optB88-vdW//rev-vdW-DF2 gives the reaction 3 RhCl(PF3)2(g) + 11/2 SiH4(g) → Rh3Si4(s) + 6 PF3(g) + 3/2 SiCl2(g) + 11 H2(g) (remark: this method missed its lab check, putting depositions too far uphill) a ΔEel for the reaction of -5.60 eV, a reaction Gibbs energy at 200 °C with all gaseous species at partial pressures of 1 bar of -12.09 eV, a reaction Gibbs energy at 300 °C with all gaseous species at partial pressures of 1 bar of -13.28 eV and a reaction Gibbs energy at 400 °C with all gaseous species at partial pressures of 1 bar of -14.49 eV.

optB88-vdW//rev-vdW-DF2 predicts that the reaction 2 WOF4(g) + 3 SiHCl3(g) + 3 H2(g) → W(s) + WO2F2(g) + 3 SiF2(g) + 9 HCl(g) (remark: this method missed its lab check, putting depositions too far uphill) has a ΔEel for the reaction of 7.77 eV, a reaction Gibbs energy at 200 °C with all gaseous species at partial pressures of 1 bar of 3.82 eV, a reaction Gibbs energy at 300 °C with all gaseous species at partial pressures of 1 bar of 3.03 eV and a reaction Gibbs energy at 400 °C with all gaseous species at partial pressures of 1 bar of 2.26 eV.

r2SCAN+rVV10//rev-vdW-DF2 predicts that the reaction Nb(CH3)3Cl2(g) + 3 SiH3N(CH3)2(g) → NbSi2(s) + 3 CH3NCH2(g) + SiCl2(g) + 9/2 H2(g) + 3 CH4(g) (remark: this method missed its lab check, putting depositions too far uphill) has a ΔEel for the reaction of 1.82 eV, a reaction Gibbs energy at 200 °C with all gaseous species at partial pressures of 1 bar of -2.92 eV, a reaction Gibbs energy at 300 °C with all gaseous species at partial pressures of 1 bar of -3.80 eV and a reaction Gibbs energy at 400 °C with all gaseous species at partial pressures of 1 bar of -4.68 eV.

r2SCAN+rVV10//rev-vdW-DF2 gives the reaction 7/2 RhSi(s) + [RhCl(PF3)2]2(g) → 7/3 Rh2P(s) + 5/6 RhP2(s) + 1/2 SiCl4(g) + 3 SiF4(g) (remark: this method missed its lab check, putting depositions too far uphill) a ΔEel for the reaction of -11.08 eV, a reaction Gibbs energy at 200 °C with all gaseous species at partial pressures of 1 bar of -12.73 eV, a reaction Gibbs energy at 300 °C with all gaseous species at partial pressures of 1 bar of -13.04 eV and a reaction Gibbs energy at 400 °C with all gaseous species at partial pressures of 1 bar of -13.33 eV.

optB88-vdW//rev-vdW-DF2 predicts that the reaction Ni(Me-amd)2(g) + 2/3 Si3H8(g) → NiSi2(s) + 2 CH3NC(CH3)NCH2(g) + 11/3 H2(g) (Me-amd: N,N'-dimethylacetamidinate) (remark: this method missed its lab check, putting depositions too far uphill) has a ΔEel for the reaction of 0.60 eV, a reaction Gibbs energy at 200 °C with all gaseous species at partial pressures of 1 bar of -2.09 eV, a reaction Gibbs energy at 300 °C with all gaseous species at partial pressures of 1 bar of -2.56 eV and a reaction Gibbs energy at 400 °C with all gaseous species at partial pressures of 1 bar of -3.04 eV.

rev-vdW-DF2 predicts that the reaction 2 MoOF4(g) + 3/2 N2H4(g) → Mo(s) + MoO2F2(g) + 3/2 N2(g) + 6 HF(g) (remark: this method missed its lab check, putting depositions too far uphill) has a ΔEel for the reaction of 1.76 eV, a reaction Gibbs energy at 200 °C with all gaseous species at partial pressures of 1 bar of -1.91 eV, a reaction Gibbs energy at 300 °C with all gaseous species at partial pressures of 1 bar of -2.59 eV and a reaction Gibbs energy at 400 °C with all gaseous species at partial pressures of 1 bar of -3.29 eV.

r2SCAN+rVV10//rev-vdW-DF2 gives the reaction Mo((CH3)3CN)2(N(CH3)2)2(g) + Si2H6(g) → MoSi2(s) + (CH3)3CNH2(g) + CH3C(CH2)CH3(g) + 2 CH3NCH2(g) + 2 H2(g) + NH3(g) (remark: this method missed its lab check, putting depositions too far uphill) a ΔEel for the reaction of -0.35 eV, a reaction Gibbs energy at 200 °C with all gaseous species at partial pressures of 1 bar of -3.72 eV, a reaction Gibbs energy at 300 °C with all gaseous species at partial pressures of 1 bar of -4.39 eV and a reaction Gibbs energy at 400 °C with all gaseous species at partial pressures of 1 bar of -5.05 eV.

RPBE//rev-vdW-DF2 gives the reaction RhCl(CO)2(g) → Rh(s) + 1/2 Cl2(g) + 2 CO(g) (remark: this method missed its lab check, putting depositions too far uphill) a ΔEel for the reaction of 1.70 eV, a reaction Gibbs energy at 200 °C with all gaseous species at partial pressures of 1 bar of 0.77 eV, a reaction Gibbs energy at 300 °C with all gaseous species at partial pressures of 1 bar of 0.59 eV and a reaction Gibbs energy at 400 °C with all gaseous species at partial pressures of 1 bar of 0.42 eV.

optB88-vdW//rev-vdW-DF2 gives the reaction Ni(iPr-dad)2(g) + SiH4(g) → NiSi(s) + 10/3 CH3CHCH2(g) + 2 CH3CN(g) + 2 HCN(g) + 4 H2(g) (iPr-dad: 1,4-diisopropyl-1,4-diazabutadiene) (remark: this method missed its lab check, putting depositions too far uphill) a ΔEel for the reaction of 5.69 eV, a reaction Gibbs energy at 200 °C with all gaseous species at partial pressures of 1 bar of -2.54 eV, a reaction Gibbs energy at 300 °C with all gaseous species at partial pressures of 1 bar of -4.03 eV and a reaction Gibbs energy at 400 °C with all gaseous species at partial pressures of 1 bar of -5.52 eV.

rev-vdW-DF2 predicts that the reaction Ru(cymene)(tmm)(g) + 4 CH3CH(CH3)OH(g) → Ru(s) + 4 CH3C(CH3)O(g) + 7 C2H4(g) (cymene: p-cymene, tmm: trimethylenemethane) (remark: this method missed its lab check, putting depositions too far uphill) has a ΔEel for the reaction of 5.05 eV, a reaction Gibbs energy at 200 °C with all gaseous species at partial pressures of 1 bar of -0.77 eV, a reaction Gibbs energy at 300 °C with all gaseous species at partial pressures of 1 bar of -1.84 eV and a reaction Gibbs energy at 400 °C with all gaseous species at partial pressures of 1 bar of -2.89 eV.

rev-vdW-DF2 predicts that the reaction 2 Ni(dmap)2(g) + 2 SiHCl3(g) → Ni2Si(s) + 4 CH3N(CH3)CH2C(CH3)O(g) + SiCl4(g) + 2 H2(g) + 2 HCl(g) (dmap: 1-dimethylamino-2-propoxide) (remark: this method missed its lab check, putting depositions too far uphill) has a ΔEel for the reaction of 1.91 eV, a reaction Gibbs energy at 200 °C with all gaseous species at partial pressures of 1 bar of -3.12 eV, a reaction Gibbs energy at 300 °C with all gaseous species at partial pressures of 1 bar of -4.03 eV and a reaction Gibbs energy at 400 °C with all gaseous species at partial pressures of 1 bar of -4.93 eV.

optB88-vdW//rev-vdW-DF2 predicts that the reaction IrH(PF3)4(g) + 2 SiH3Cl(g) → IrSi(s) + 4 PF3(g) + SiCl2(g) + 7/2 H2(g) (remark: this method missed its lab check, putting depositions too far uphill) has a ΔEel for the reaction of 1.91 eV, a reaction Gibbs energy at 200 °C with all gaseous species at partial pressures of 1 bar of -2.21 eV, a reaction Gibbs energy at 300 °C with all gaseous species at partial pressures of 1 bar of -2.98 eV and a reaction Gibbs energy at 400 °C with all gaseous species at partial pressures of 1 bar of -3.74 eV.

optB88-vdW//rev-vdW-DF2 gives the reaction Ir(MeCp)(cod)(g) + 28 HCOOH(g) → Ir(s) + 42 CO(g) + 47/2 H2(g) + 14 H2O(g) (cod: 1,5-cyclooctadiene) (remark: this method missed its lab check, putting depositions too far uphill) a ΔEel for the reaction of 42.39 eV, a reaction Gibbs energy at 200 °C with all gaseous species at partial pressures of 1 bar of 0.80 eV, a reaction Gibbs energy at 300 °C with all gaseous species at partial pressures of 1 bar of -6.37 eV and a reaction Gibbs energy at 400 °C with all gaseous species at partial pressures of 1 bar of -13.56 eV.

r2SCAN+rVV10//rev-vdW-DF2 predicts that the reaction 11/2 AlH3(N(CH3)3)(g) + TaCl5(g) → Al3Ta(s) + 5/2 AlHCl2(g) + 11/2 N(CH3)3(g) + 7 H2(g) (remark: this method missed its lab check, putting depositions too far uphill) has a ΔEel for the reaction of -1.32 eV, a reaction Gibbs energy at 200 °C with all gaseous species at partial pressures of 1 bar of -6.78 eV, a reaction Gibbs energy at 300 °C with all gaseous species at partial pressures of 1 bar of -7.83 eV and a reaction Gibbs energy at 400 °C with all gaseous species at partial pressures of 1 bar of -8.88 eV.

rev-vdW-DF2 predicts that the reaction 10/13 Al3Ta(s) + Ta(CH3)3Cl2(g) → 0.4103 Al4C3(s) + 2/3 AlCl3(s) + 23/13 TaC(s) + 9/2 H2(g) (remark: this method missed its lab check, putting depositions too far uphill) has a ΔEel for the reaction of -2.66 eV, a reaction Gibbs energy at 200 °C with all gaseous species at partial pressures of 1 bar of -4.83 eV, a reaction Gibbs energy at 300 °C with all gaseous species at partial pressures of 1 bar of -5.11 eV and a reaction Gibbs energy at 400 °C with all gaseous species at partial pressures of 1 bar of -5.41 eV.

RPBE//rev-vdW-DF2 gives the reaction 13 NiSi2(s) + Ni(acac)2(g) → 14 NiSi(s) + 2 SiO2(s) + 10 SiC(s) + 7 H2(g) (acac: acetylacetonate) (remark: this method missed its lab check, putting depositions too far uphill) a ΔEel for the reaction of -10.45 eV, a reaction Gibbs energy at 200 °C with all gaseous species at partial pressures of 1 bar of -14.05 eV, a reaction Gibbs energy at 300 °C with all gaseous species at partial pressures of 1 bar of -14.48 eV and a reaction Gibbs energy at 400 °C with all gaseous species at partial pressures of 1 bar of -14.92 eV.